Relaxed structures from a DFT study of Si on Sb's site at the Sb core of the 90° Shockley partial in GaSb (F-43m)

They can include metastable forms and reference structures, such as a clean host or a free molecule. Learned potentials proposed many of the starting structures, and made any amorphous part.

The defect in the dipole's cell (Ga288Sb287Si, charge -1), relaxed in r2SCAN:
576
Lattice="21.2393 -21.3152 0.0118 23.7565 21.3152 -0.032 0 0 17.3492" pbc="T T T"
Sb 22.117 -18.209 0.011
Ga 24.592 -17.311 0.009
Sb 24.488 -14.654 0.006
Sb 16.97 -14.642 0.007
Ga 19.48 -13.753 0.01
Ga 26.954 -13.72 0
Sb 11.881 -11.103 0.018
Sb 19.444 -11.09 0.007
Sb 26.921 -11.078 -0.002
Ga 21.954 -10.207 0.004
Sb 29.43 -7.563 -0.007
Sb 21.988 -7.547 0.006
Ga 24.497 -6.655 0
Ga 31.92 -6.694 0.014
Ga 9.303 -6.622 0.016
Ga 16.984 -6.648 -0.001
Sb 9.212 -3.958 0.017
Sb 24.619 -3.995 0.001
Sb 31.97 -4.048 0.006
Ga 4.144 -3.105 0.017
Ga 19.659 -3.108 0
Sb 20.017 -0.461 0.001
Ga 1.223 0.446 0.033
Sb 22.859 3.101 -0.004
Sb 38.339 3.056 -0.005
Sb 15.519 3.233 -0.002
Ga 33.086 3.885 0.044
Ga 25.386 4.005 -0.007
Ga 40.833 4.011 -0.015
Ga 17.997 4.055 0
Sb 33.102 6.586 0.016
Sb 18.066 6.688 0.004
Sb 25.503 6.663 -0.004
Ga 28.027 7.541 -0.002
Ga 35.627 7.514 -0.012
Ga 20.552 7.564 -0.004
Sb 20.573 10.21 0.001
Sb 28.064 10.206 -0.003
Ga 15.604 11.059 0.022
Ga 23.06 11.107 -0.008
Ga 30.582 11.094 0.011
Sb 23.02 13.762 -0.011
Sb 30.555 13.764 -0.006
Ga 18.047 14.578 -0.016
Ga 25.512 14.654 -0.013
Sb 25.405 17.311 -0.02
Ga 20.389 18.182 -0.021
Sb 3.767 -0.449 0.098
Ga 8.6 0.428 0.076
Sb 15.573 13.696 0.06
Ga 34.471 -3.256 0.187
Ga 14.952 0.673 0.34
Sb 34.97 -0.669 0.625
Ga 12.662 0.661 1.337
Sb 37.596 -0.653 1.898
Sb 13.229 -3.862 2.001
Sb 11.879 3.152 2.021
Sb 30.627 -11.099 2.142
Ga 13.174 -6.551 2.093
Ga 15.86 -3.046 2.141
Sb 31.109 -0.501 2.104
Sb 23.743 -0.446 2.147
Ga 26.3 0.453 2.08
Ga 42.493 0.465 2.131
Sb 26.645 3.101 2.149
Ga 29.22 3.952 2.148
Ga 7.03 4.053 2.119
Ga 14.289 4.147 2.132
Ga 9.417 7.59 2.094
Sb 21.644 17.288 2.147
Ga 24.113 18.192 2.145
Sb 18.38 -18.196 2.174
Ga 20.871 -17.297 2.179
Sb 20.749 -14.644 2.175
Sb 28.19 -14.623 2.151
Ga 15.654 -13.8 2.177
Ga 23.243 -13.758 2.172
Sb 15.651 -11.11 2.169
Sb 23.201 -11.102 2.169
Ga 33.127 -10.284 2.158
Ga 10.623 -10.168 2.19
Ga 18.175 -10.21 2.179
Ga 25.691 -10.204 2.17
Sb 33.114 -7.659 2.163
Sb 25.718 -7.553 2.168
Sb 10.635 -7.468 2.178
Sb 18.214 -7.537 2.185
Ga 20.743 -6.659 2.176
Ga 28.212 -6.672 2.16
Sb 5.454 -3.971 2.194
Sb 20.87 -3.995 2.183
Sb 28.309 -4.017 2.159
Ga 37.993 -3.265 2.161
Ga 30.806 -3.158 2.181
Ga 23.399 -3.095 2.165
Ga 7.962 -3.023 2.23
Sb 16.417 -0.431 2.243
Ga 18.91 0.446 2.202
Ga 5.081 0.455 2.248
Sb 4.594 3.099 2.167
Sb 19.151 3.102 2.172
Ga 36.927 3.85 2.161
Ga 21.649 3.998 2.168
Sb 29.301 6.631 2.156
Sb 36.883 6.562 2.152
Sb 21.765 6.654 2.166
Sb 14.352 6.757 2.167
Ga 31.847 7.492 2.198
Ga 16.846 7.566 2.173
Ga 24.264 7.558 2.165
Sb 16.85 10.199 2.186
Sb 24.304 10.218 2.164
Sb 31.87 10.191 2.175
Ga 19.328 11.088 2.169
Ga 26.81 11.111 2.163
Sb 19.285 13.734 2.167
Sb 26.786 13.775 2.159
Ga 21.758 14.636 2.159
Ga 29.295 14.679 2.166
Sb 23.761 20.851 2.155
Ga 35.587 -6.808 2.278
Sb 34.287 2.996 2.284
Sb 35.553 -4.181 2.38
Sb 7.673 -0.359 2.413
Ga 33.564 0.419 2.587
Sb 12.672 -0.381 3.87
Ga 12.081 -2.976 4.225
Sb 41.21 -0.466 4.242
Ga 29.881 0.441 4.229
Ga 38.625 0.442 4.194
Ga 10.673 4.106 4.219
Sb 10.656 6.735 4.248
Sb 22.124 -18.206 4.347
Ga 24.6 -17.307 4.349
Sb 16.967 -14.656 4.341
Sb 24.48 -14.658 4.341
Ga 19.479 -13.765 4.342
Ga 26.958 -13.768 4.335
Sb 19.447 -11.103 4.34
Sb 26.907 -11.123 4.334
Ga 29.389 -10.252 4.318
Ga 14.393 -10.162 4.328
Ga 21.955 -10.218 4.338
Sb 21.991 -7.558 4.338
Sb 29.383 -7.62 4.329
Sb 14.412 -7.467 4.301
Ga 31.884 -6.848 4.333
Ga 24.494 -6.658 4.335
Sb 31.882 -4.232 4.331
Sb 24.614 -4.002 4.33
Ga 4.11 -3.119 4.349
Ga 19.625 -3.086 4.347
Ga 27.121 -3.11 4.326
Sb 3.752 -0.459 4.348
Sb 27.391 -0.456 4.3
Ga 1.241 0.455 4.323
Sb 15.438 3.099 4.275
Sb 22.875 3.102 4.332
Sb 38.312 3.09 4.318
Sb 8.206 3.226 4.322
Ga 17.924 3.986 4.334
Ga 25.404 4 4.322
Ga 40.835 3.998 4.305
Sb 18.034 6.642 4.341
Sb 25.52 6.665 4.326
Ga 20.525 7.531 4.333
Ga 35.63 7.501 4.333
Ga 13.128 7.601 4.334
Ga 28.046 7.552 4.323
Sb 13.118 10.223 4.34
Sb 20.558 10.183 4.332
Sb 28.091 10.227 4.325
Ga 23.044 11.091 4.333
Ga 30.615 11.135 4.335
Sb 23.007 13.747 4.328
Sb 30.621 13.827 4.327
Ga 18.049 14.6 4.345
Ga 25.498 14.639 4.324
Sb 25.38 17.295 4.316
Ga 20.401 18.199 4.312
Sb 11.882 -11.112 4.353
Ga 16.959 -6.609 4.352
Ga 9.388 -6.502 4.356
Sb 39.207 -4.068 4.358
Sb 17.049 -3.936 4.362
Sb 9.413 -3.79 4.358
Sb 20 -0.44 4.422
Ga 15.158 0.427 4.391
Ga 22.554 0.45 4.356
Sb 30.44 3.057 4.353
Sb 33.094 6.584 4.403
Ga 15.618 11.037 4.368
Sb 15.599 13.662 4.411
Ga 33.064 3.885 4.463
Ga 34.291 -3.287 4.552
Ga 8.79 0.659 4.688
Sb 33.806 -0.693 5.067
Ga 11.073 0.649 5.691
Sb 31.155 -0.672 6.256
Sb 37.65 -0.509 6.439
Ga 42.484 0.452 6.414
Sb 11.82 3.139 6.368
Ga 9.428 7.574 6.438
Sb 18.354 -18.208 6.512
Ga 20.852 -17.312 6.515
Sb 20.738 -14.654 6.515
Sb 28.188 -14.615 6.519
Ga 23.234 -13.77 6.513
Ga 15.701 -13.748 6.509
Sb 15.674 -11.076 6.493
Sb 23.19 -11.113 6.511
Sb 30.632 -11.105 6.485
Ga 10.624 -10.173 6.522
Ga 18.195 -10.2 6.507
Ga 25.68 -10.221 6.501
Ga 33.118 -10.249 6.521
Sb 25.7 -7.571 6.505
Sb 33.109 -7.625 6.532
Sb 10.635 -7.475 6.521
Sb 18.231 -7.537 6.502
Ga 20.756 -6.659 6.505
Ga 28.194 -6.71 6.501
Ga 13.17 -6.555 6.492
Sb 28.259 -4.067 6.504
Sb 5.427 -4.006 6.506
Sb 20.883 -4.001 6.5
Sb 13.218 -3.863 6.481
Ga 30.751 -3.274 6.485
Ga 37.956 -3.172 6.512
Ga 7.922 -3.051 6.504
Ga 23.411 -3.102 6.502
Sb 23.765 -0.455 6.516
Ga 26.277 0.471 6.499
Sb 4.594 3.112 6.507
Sb 19.128 3.091 6.506
Sb 26.626 3.116 6.504
Ga 14.305 4.003 6.46
Ga 21.641 3.984 6.497
Ga 29.18 3.995 6.499
Ga 37.036 3.98 6.528
Ga 7.041 4.066 6.518
Sb 21.759 6.646 6.5
Sb 14.33 6.653 6.482
Sb 29.286 6.66 6.505
Sb 36.948 6.65 6.502
Ga 16.815 7.53 6.511
Ga 24.263 7.542 6.495
Ga 31.825 7.531 6.545
Sb 16.838 10.173 6.537
Sb 24.301 10.203 6.497
Sb 31.862 10.216 6.515
Ga 19.323 11.059 6.502
Ga 26.807 11.091 6.494
Sb 19.294 13.704 6.499
Sb 26.774 13.754 6.49
Ga 21.758 14.642 6.495
Ga 29.279 14.65 6.488
Sb 21.648 17.3 6.488
Ga 24.12 18.204 6.485
Sb 23.795 20.866 6.46
Ga 35.594 -6.795 6.587
Ga 15.813 -3.007 6.554
Sb 7.334 -0.435 6.61
Ga 4.853 0.449 6.554
Ga 18.683 0.449 6.581
Sb 34.517 3.052 6.641
Sb 35.558 -4.166 6.668
Sb 16.078 -0.347 6.738
Ga 35.221 0.476 6.983
Sb 11.072 -0.412 8.201
Sb 14.446 -7.518 8.638
Ga 11.711 -3.005 8.55
Sb 27.574 -0.46 8.601
Sb 41.381 -0.469 8.622
Ga 30.171 0.435 8.564
Ga 38.898 0.434 8.551
Sb 30.483 3.082 8.64
Ga 10.687 4.087 8.556
Sb 10.648 6.714 8.606
Ga 13.133 7.557 8.647
Sb 22.117 -18.209 8.685
Ga 24.593 -17.311 8.683
Sb 24.488 -14.654 8.681
Sb 16.971 -14.641 8.684
Ga 19.481 -13.753 8.686
Ga 26.955 -13.719 8.675
Sb 11.882 -11.101 8.695
Sb 19.444 -11.09 8.683
Sb 26.922 -11.078 8.673
Ga 14.405 -10.197 8.667
Ga 21.954 -10.207 8.68
Ga 29.414 -10.206 8.653
Sb 29.431 -7.562 8.67
Sb 21.987 -7.547 8.681
Ga 24.495 -6.656 8.677
Ga 31.922 -6.692 8.693
Ga 9.303 -6.622 8.69
Ga 16.985 -6.647 8.674
Sb 39.197 -4.102 8.661
Sb 9.212 -3.957 8.691
Sb 17.108 -3.986 8.668
Sb 24.616 -3.996 8.676
Sb 31.974 -4.044 8.699
Ga 4.145 -3.105 8.69
Ga 19.66 -3.108 8.675
Ga 27.128 -3.098 8.671
Sb 20.019 -0.461 8.676
Ga 1.224 0.447 8.706
Ga 22.535 0.453 8.661
Sb 8.268 3.107 8.656
Sb 22.859 3.101 8.671
Sb 38.341 3.061 8.687
Sb 15.519 3.233 8.672
Ga 25.386 4.005 8.672
Ga 40.837 4.013 8.665
Ga 17.997 4.055 8.674
Sb 33.102 6.585 8.704
Sb 18.067 6.688 8.679
Sb 25.503 6.663 8.671
Ga 28.026 7.541 8.676
Ga 35.627 7.516 8.672
Ga 20.552 7.563 8.67
Sb 13.125 10.183 8.657
Sb 20.573 10.21 8.675
Sb 28.064 10.207 8.671
Ga 15.604 11.062 8.706
Ga 23.06 11.106 8.665
Ga 30.581 11.095 8.684
Sb 23.021 13.762 8.663
Sb 30.555 13.765 8.667
Ga 18.049 14.575 8.66
Ga 25.513 14.653 8.66
Sb 25.406 17.311 8.653
Ga 20.392 18.18 8.66
Sb 3.768 -0.449 8.771
Ga 8.599 0.428 8.75
Ga 33.09 3.884 8.77
Sb 15.573 13.7 8.758
Ga 34.476 -3.241 8.893
Ga 14.952 0.673 9.014
Sb 34.955 -0.658 9.436
Ga 12.662 0.66 10.011
Sb 37.624 -0.662 10.587
Sb 13.229 -3.861 10.675
Sb 11.879 3.152 10.695
Sb 28.19 -14.623 10.826
Ga 23.244 -13.758 10.847
Sb 15.651 -11.111 10.845
Sb 23.201 -11.102 10.844
Sb 30.628 -11.096 10.818
Ga 33.128 -10.281 10.833
Ga 25.691 -10.204 10.845
Sb 33.116 -7.658 10.84
Sb 25.718 -7.553 10.844
Ga 28.212 -6.672 10.836
Ga 13.174 -6.55 10.768
Sb 28.307 -4.02 10.838
Ga 37.975 -3.281 10.846
Ga 23.399 -3.095 10.843
Ga 15.86 -3.046 10.816
Sb 31.158 -0.51 10.807
Sb 23.744 -0.446 10.827
Ga 26.302 0.453 10.775
Ga 42.507 0.467 10.813
Sb 4.594 3.099 10.842
Sb 19.151 3.102 10.846
Sb 26.645 3.102 10.827
Ga 21.649 3.998 10.843
Ga 29.219 3.957 10.84
Ga 7.03 4.053 10.794
Ga 14.289 4.147 10.806
Sb 29.299 6.635 10.836
Sb 36.883 6.558 10.831
Sb 21.764 6.654 10.84
Sb 14.352 6.756 10.842
Ga 9.417 7.592 10.77
Ga 16.846 7.563 10.848
Ga 24.264 7.558 10.84
Sb 24.304 10.218 10.838
Ga 19.329 11.088 10.844
Ga 26.81 11.112 10.838
Sb 19.287 13.732 10.843
Sb 26.786 13.776 10.833
Ga 21.76 14.634 10.834
Ga 29.294 14.68 10.84
Sb 21.648 17.286 10.824
Ga 24.116 18.191 10.82
Sb 23.77 20.85 10.83
Sb 18.384 -18.196 10.852
Ga 20.873 -17.297 10.855
Sb 20.751 -14.644 10.85
Ga 15.652 -13.801 10.854
Ga 10.623 -10.165 10.867
Ga 18.175 -10.21 10.854
Sb 10.635 -7.466 10.853
Sb 18.214 -7.536 10.86
Ga 20.743 -6.659 10.852
Sb 5.454 -3.97 10.868
Sb 20.87 -3.995 10.858
Ga 30.8 -3.154 10.875
Ga 7.962 -3.023 10.904
Sb 16.417 -0.431 10.917
Ga 18.91 0.445 10.876
Ga 5.081 0.455 10.922
Ga 36.907 3.844 10.851
Ga 31.843 7.502 10.878
Sb 16.852 10.195 10.864
Sb 31.869 10.198 10.85
Ga 35.578 -6.771 10.968
Sb 34.289 2.947 10.987
Sb 35.518 -4.14 11.118
Sb 7.673 -0.359 11.087
Ga 33.605 0.353 11.527
Sb 12.671 -0.381 12.544
Ga 12.081 -2.975 12.899
Sb 41.222 -0.467 12.917
Ga 29.916 0.418 12.928
Ga 38.643 0.435 12.873
Sb 15.438 3.099 12.95
Ga 10.673 4.106 12.894
Sb 10.656 6.735 12.922
Sb 22.126 -18.205 13.022
Ga 24.602 -17.306 13.024
Sb 16.968 -14.657 13.016
Sb 24.482 -14.656 13.016
Ga 19.478 -13.765 13.017
Ga 26.96 -13.765 13.009
Sb 11.882 -11.11 13.027
Sb 19.447 -11.103 13.015
Sb 26.911 -11.119 13.009
Ga 14.393 -10.161 13.003
Ga 21.956 -10.217 13.013
Ga 29.392 -10.243 12.993
Sb 21.992 -7.558 13.013
Sb 29.392 -7.611 13.003
Sb 14.412 -7.466 12.976
Ga 31.892 -6.83 13.007
Ga 24.495 -6.657 13.01
Ga 16.959 -6.609 13.027
Ga 9.388 -6.5 13.031
Sb 31.917 -4.22 13.004
Sb 39.209 -4.072 13.035
Sb 24.616 -4.001 13.007
Sb 17.049 -3.936 13.036
Sb 9.413 -3.789 13.032
Ga 4.111 -3.119 13.024
Ga 19.625 -3.086 13.023
Ga 27.122 -3.107 13.003
Sb 3.754 -0.459 13.024
Sb 27.414 -0.457 12.983
Ga 1.244 0.456 13.001
Ga 22.55 0.451 13.033
Sb 30.45 3.048 13.029
Sb 22.874 3.102 13.007
Sb 38.314 3.084 12.993
Sb 8.206 3.226 12.997
Ga 17.924 3.984 13.008
Ga 25.402 4.001 12.998
Ga 40.833 3.997 12.98
Sb 18.035 6.638 13.015
Sb 25.519 6.667 13.001
Ga 20.525 7.531 13.007
Ga 35.627 7.503 13.008
Ga 13.128 7.601 13.009
Ga 28.044 7.556 12.999
Sb 13.118 10.223 13.014
Sb 20.559 10.183 13.007
Sb 28.089 10.231 13
Ga 15.617 11.041 13.041
Ga 23.045 11.091 13.007
Ga 30.613 11.141 13.01
Sb 23.009 13.747 13.003
Sb 30.62 13.831 13.001
Ga 18.049 14.599 13.021
Ga 25.499 14.639 12.999
Sb 25.382 17.295 12.992
Ga 20.401 18.197 12.987
Sb 19.997 -0.44 13.097
Ga 15.157 0.427 13.065
Ga 33.073 3.895 13.141
Sb 33.092 6.59 13.075
Sb 15.597 13.666 13.084
Ga 34.248 -3.066 13.257
Ga 8.789 0.659 13.363
Si 33.759 -0.715 13.757
Ga 11.072 0.649 14.366
Sb 31.309 -0.668 14.888
Sb 11.819 3.139 15.043
Ga 30.765 -3.243 15.135
Sb 37.624 -0.512 15.091
Ga 42.486 0.451 15.09
Ga 14.305 4.003 15.135
Ga 9.428 7.574 15.112
Sb 23.796 20.866 15.136
Sb 18.356 -18.208 15.185
Ga 20.853 -17.311 15.189
Sb 20.739 -14.653 15.19
Sb 28.188 -14.615 15.193
Ga 15.694 -13.754 15.182
Ga 23.235 -13.768 15.187
Sb 15.672 -11.08 15.167
Sb 23.192 -11.111 15.185
Sb 30.632 -11.104 15.158
Ga 10.624 -10.171 15.195
Ga 18.193 -10.201 15.181
Ga 25.683 -10.216 15.175
Ga 33.117 -10.248 15.194
Sb 25.706 -7.566 15.179
Sb 33.109 -7.625 15.203
Sb 10.634 -7.474 15.196
Sb 18.231 -7.538 15.176
Ga 35.586 -6.771 15.248
Ga 20.755 -6.659 15.18
Ga 28.201 -6.697 15.173
Ga 13.17 -6.554 15.166
Sb 28.275 -4.054 15.176
Sb 5.427 -4.005 15.183
Sb 20.882 -4.001 15.176
Sb 13.218 -3.863 15.156
Ga 37.941 -3.169 15.177
Ga 7.922 -3.051 15.18
Ga 23.411 -3.101 15.177
Ga 15.813 -3.006 15.229
Sb 23.765 -0.455 15.189
Ga 4.853 0.449 15.231
Ga 26.278 0.469 15.168
Sb 4.594 3.112 15.183
Sb 19.127 3.091 15.181
Sb 26.627 3.115 15.176
Ga 21.64 3.985 15.172
Ga 29.182 3.994 15.163
Ga 37.012 3.962 15.193
Ga 7.041 4.066 15.193
Sb 21.758 6.646 15.175
Sb 36.943 6.637 15.172
Sb 14.33 6.653 15.156
Sb 29.285 6.661 15.177
Ga 16.816 7.528 15.184
Ga 24.262 7.543 15.17
Ga 31.823 7.538 15.213
Sb 16.84 10.17 15.207
Sb 24.301 10.204 15.172
Sb 31.861 10.221 15.188
Ga 19.323 11.059 15.177
Ga 26.807 11.093 15.17
Sb 19.294 13.704 15.174
Sb 26.774 13.755 15.166
Ga 21.758 14.641 15.17
Ga 29.279 14.65 15.164
Sb 21.651 17.299 15.161
Ga 24.122 18.204 15.161
Sb 35.533 -4.143 15.295
Sb 7.334 -0.435 15.286
Ga 18.681 0.449 15.256
Sb 34.51 3 15.288
Sb 16.076 -0.347 15.412
Ga 35.108 0.359 15.432
Sb 11.072 -0.412 16.876
Ga 11.711 -3.005 17.225
Ga 30.196 0.415 17.152
Ga 38.873 0.426 17.203
Ga 10.687 4.086 17.231
Ga 14.404 -10.197 17.34
Ga 29.413 -10.207 17.326
Sb 14.446 -7.519 17.312
Sb 39.194 -4.099 17.321
Sb 17.107 -3.986 17.343
Ga 27.131 -3.093 17.338
Sb 27.586 -0.458 17.263
Sb 41.365 -0.469 17.29
Ga 22.533 0.453 17.331
Sb 8.269 3.107 17.331
Sb 30.484 3.07 17.299
Sb 10.648 6.713 17.28
Ga 13.133 7.556 17.321
Sb 13.124 10.183 17.33
